compound & system & theory & remark & result \\
\hline
bare Co(0001) & surface Co atom (bonded to 9 Co, and to B of the adsorbate; level with the adsorbate-free surface's top heavy atom) beside the adsorbed product of the step B2H6 → H* + B2H5* (B2H6 dissociates at its B-H bond), coverage 1.19 per nm² & PBEsol ΔSCF on r²SCAN+rVV10 geometries & its lab check passed, but had no case like this; the product may have lower forms; about the mean of a spin-split line & Co 2p3/2 core-level shift with respect to the substrate line -0.12 eV \\
α-Al$_2$O$_3$(0001) bearing 5.1 terminal OH and 5.1 bridging OH per nm² (hydroxylated) & reaction O-H* + ZnEt2 → O-ZnEt* + C2H6 (first ligand exchange), 1.37 nm² cell & transition-state theory on r²SCAN+rVV10 & this method missed its lab check on barriers & log_10 k(100 °C) for barrier crossing by the adsorbed reactant (k in s⁻¹) 5.3; log_10 k(200 °C) for barrier crossing by the adsorbed reactant (k in s⁻¹) 6.7; log_10 k(300 °C) for barrier crossing by the adsorbed reactant (k in s⁻¹) 7.6; log_10 k(400 °C) for barrier crossing by the adsorbed reactant (k in s⁻¹) 8.2 \\